Calculations on Cu2BeGeS4 (I-4) with AFQMC on cohesion (with the RPA's size correction) yield an AFQMC atomization energy per atom of 4.029 eV/atom and a proportion of the cohesion energy arising from correlation effects of 44 %. With AFQMC on cohesion (with the RPA's size correction), we obtain for α-NaAlO2 an AFQMC atomization energy per atom of 5.40 eV/atom and a proportion of the cohesion energy arising from correlation effects of 31.9 %. With AFQMC on cohesion (with the RPA's size correction), we obtain for RbSrI3 (Cmcm) an AFQMC atomization energy per atom of 3.245 eV/atom and a proportion of the cohesion energy arising from correlation effects of 27 %. With AFQMC on cohesion (with the RPA's size correction), we obtain for MgGeP2 (I-42d) an AFQMC atomization energy per atom of 3.56 eV/atom and a proportion of the cohesion energy arising from correlation effects of 46 %. Calculations on Ga2GeSe (I-42d) with AFQMC on cohesion (with the RPA's size correction) yield an AFQMC atomization energy per atom of 3.48 eV/atom and a proportion of the cohesion energy arising from correlation effects of 45 %. Calculations on BeCdGe2P4 (I-4) with AFQMC on cohesion (with the RPA's size correction) yield an AFQMC atomization energy per atom of 3.57 eV/atom and a proportion of the cohesion energy arising from correlation effects of 49 %. Calculations on CsBaBr3 (R3c) with AFQMC on cohesion (with the RPA's size correction) yield an AFQMC atomization energy per atom of 3.697 eV/atom and a proportion of the cohesion energy arising from correlation effects of 23 %. Calculations on Ca2H3I (P-3m1) with AFQMC on cohesion (with the RPA's size correction) yield an AFQMC atomization energy per atom of 2.93 eV/atom and a proportion of the cohesion energy arising from correlation effects of 28 %. Calculations on MgSiAsP (I212121) with AFQMC on cohesion (with the RPA's size correction) yield an AFQMC atomization energy per atom of 3.65 eV/atom and a proportion of the cohesion energy arising from correlation effects of 44 %. With AFQMC on cohesion (with the RPA's size correction), we obtain for CdAs2 (I4122) an AFQMC atomization energy per atom of 2.41 eV/atom and a proportion of the cohesion energy arising from correlation effects of 70.2 %. With AFQMC on cohesion (with the RPA's size correction), we obtain for CuGaGeS4 (I-4) an AFQMC atomization energy per atom of 3.86 eV/atom and a proportion of the cohesion energy arising from correlation effects of 46 %. With AFQMC on cohesion (with the RPA's size correction), we obtain for Ag2HgSiTe4 (I-42m) an AFQMC atomization energy per atom of 2.689 eV/atom and a proportion of the cohesion energy arising from correlation effects of 56 %.